{"compound": "MnF2", "space_group": "Fm-3m", "method": "r2SCAN+U", "ΔHf [eV per atom]": -2.9, "lab value": "MnF2 (P42/mnm): formation enthalpy -795.5 kJ/mol (298 K)"}